Calculated properties

compound; symmetry; functional; result
IrSBr; Pmmn; r2SCAN+rVV10; static ε_r 18.9
NaBeH3; R-3c; HSE06; calculated energy gap 4.36 eV
Ca2Ti2P2H; I4/mmm; PBEsol with the coupling to phonons; electronic specific heat coefficient γ 11.79 mJ/(mol K²)
CsZn2Cl5; P31m; r2SCAN+rVV10; net magnetic moment μ 0.00 μB/atom